DFT results

[r²SCAN] NiCo2Nb (space group R-3m), (0001) facet, 6.2 Å thick film: specific surface energy = 2.78 J/m2